Calculated properties

amorphous Si3N4 with 4.3 NH2 and 4.3 NH per 100 Å² of surface, reaction [C5H7O2]* + RuCpEt(CO)2 → [C5H7O2]Ru(C5H5)Et(CO)* + CO (RuCpEt(CO)2 = dicarbonyl(cyclopentadienyl)(ethyl)ruthenium) at a full inhibitor layer of acetylacetone (enol) (bound by Hacac + NH2* → C5H7O2* + NH3; 3.4 per nm²), less one molecule per cell,, 1.16 nm² cell
functional: rev-vdW-DF2//r²SCAN+rVV10
remark: not checked against measurements; its edge-sharing tetrahedra may be unusually reactive; one patch of a glass that a learned potential made; the separated products may be too high; the slab has a lower form
reaction energy (from the separated reactants to the separated products): 1.15 eV

wurtzite cadmium selenide, Co-for-Cd substitution (CoCd)
functional: r²SCAN+rVV10
distance from the Co atom to its nearest neighbour, Se (charge 0): 2.43 Å
displacement of the Co atom from the lattice site (charge 0): 0.02 Å

gas-phase dipolar dissociation e⁻ + Rh(CO)(NH3) → Rh(CO)⁻ + NH3⁺ + e⁻
functional: ωB97M-V//ωB97X-D3(BJ)
remark: not checked against measurements; unsure, as CCSD(T) disagrees
thermochemical threshold energy at 0 K: 10.52 eV

cubic silicon carbide [F-43m], In substituting for Si at the (111) coherent twin boundary, a rotation twin, charge -1
functional: r2SCAN
remark: not checked against measurements
segregation energy (on the site nearest the fault plane, negative if bound, from the side of the polar fault on which the guest's energy is lower): -0.027 eV

beta-gallium oxide, native Ga interstitial (Ga_i), net spin 0 μB at charge +3 and 1 μB at charge +2
functional: HISS
remark: one charge is never the lowest (negative U); the host also self-traps holes; such barriers missed their lab check, and real ones can be far lower
classical capture barrier from the configuration-coordinate curves (hole capture at charge +2): 1.28 eV

the reaction Ta(NH2)(HF)F2* → Ta(NH2)F2* + HF* on N-terminated ε-TaN(10-11)
functional: r²SCAN+rVV10//rev-vdW-DF2
remark: the same calculation in rev-vdW-DF2 missed its lab check; a reactant or product has no intact minimum
activation barrier from the adsorbed reactant: 0.18 eV

metathesis reaction HfCl4 + Al(CH3)3 → Hf(CH3)Cl3 + Al(CH3)2Cl in the gas phase
functional: collision-limit rate theory on PW6B95-D3(BJ)//ωB97X-D3(BJ)
remark: not checked against measurements; no saddle was found, and the real rate may be far lower
log10 of an upper bound on the rate constant in cm³ molecule⁻¹ s⁻¹ (100 °C, high-pressure limit): -10.3
log10 of an upper bound on the rate constant in cm³ molecule⁻¹ s⁻¹ (200 °C, high-pressure limit): -10.0
log10 of an upper bound on the rate constant in cm³ molecule⁻¹ s⁻¹ (300 °C, high-pressure limit): -9.8
log10 of an upper bound on the rate constant in cm³ molecule⁻¹ s⁻¹ (400 °C, high-pressure limit): -9.6

monoclinic HfO2 [P21/c], C on O's site next to Sr on Hf's site, charge -1, at a 3-fold site of O, C1 symmetry
functional: PBEsol at r²SCAN's lattice
bond length C-O (at the defect): 1.454 Å

an isolated pair of neutral Tl atoms, lowest electronic state found, spin-unrestricted
functional: scalar-relativistic PBE0
remark: unlike r2SCAN's
net number of unpaired spins (0.6 Å apart): 4

near-interfacial V_O in an amorphous SiO2/InGaZnO4 bilayer, both layers amorphous, 5.9 Å into the amorphous SiO2 from interface 2, total charge +1, reaction: Si-H-Si → Si-Si + H on a nearby anion
functional: r²SCAN + harmonic transition-state theory
remark: one path at one site in one model; only H's modes are counted; no tunnelling; not checked against measurements
kinetic isotope effect on the forward rate, hydrogen over deuterium (at 125 °C): 2.3
kinetic isotope effect on the forward rate, hydrogen over deuterium (at 400 °C): 1.8
kinetic isotope effect on the reverse rate, hydrogen over deuterium (at 125 °C): 4.3
kinetic isotope effect on the reverse rate, hydrogen over deuterium (at 400 °C): 2.5

insertion reaction InCl3 + SiH2 → In(SiH2Cl)Cl2 in the gas phase
functional: collision theory for hard spheres 5 Å across
remark: not checked against measurements; no saddle was found, and the real rate may be far lower; may be far slower at low pressure
log10 of an upper bound on the rate constant in cm³ molecule⁻¹ s⁻¹ (100 °C, high-pressure limit): -9.4
log10 of an upper bound on the rate constant in cm³ molecule⁻¹ s⁻¹ (200 °C, high-pressure limit): -9.3
log10 of an upper bound on the rate constant in cm³ molecule⁻¹ s⁻¹ (300 °C, high-pressure limit): -9.3
log10 of an upper bound on the rate constant in cm³ molecule⁻¹ s⁻¹ (400 °C, high-pressure limit): -9.2

the aqueous reaction H2O + Si(OH)(SiH3)3 → Si(OH)2(SiH3)2 + SiH4, undissociated molecules at 1 mol/L in pure water, no explicit solvent
functional: PBE0-D3(BJ)/SMD//B3LYP-D4
remark: checked against only a few measurements
Gibbs energy of reaction at 25 °C: -76.8 kJ/mol

gaseous CFCl2Br, name: bromodichlorofluoromethane
functional: B2GP-PLYP-D3(BJ)//ωB97X-D3(BJ)
vertical ionization energy: 11.08 eV

a-InGaZnO4 (cooling rate 3 K/ps), O atom (bonded to 1 In, 2 Ga and 1 Zn; 2.52 Å from the defect) at an O vacancy holding one H (charge +1; as H on metal; the missing O was bonded to 1 In, 1 Ga and 2 Zn; nearest metals Zn at 1.7 Å, Zn at 1.8 Å, Ga at 2.1 Å, In at 3.0 Å and Zn at 3.2 Å)
functional: r2SCAN
remark: such values missed their lab check; a learned potential made the glass; includes a lasting rearrangement of the glass
quadrupole coupling C_Q of ¹⁷O: -2.77 MHz
field-gradient asymmetry η: 0.76

gaseous SeO2⁺, doublet, cation of: selenium dioxide
functional: ωB97X-D3(BJ)
shortest Se-O distance (center to ligand): 1.563 Å
longest Se-O distance (center to ligand): 1.716 Å
O-Se-O angle: 105 degrees

gas-phase reaction P(NHMe)3 → PH(NHMe)2 + HN=CH2
functional: ωB97M(2)//PBE0-D3(BJ)
remark: not checked against measurements
activation enthalpy at 298 K (one step): 280.5 kJ/mol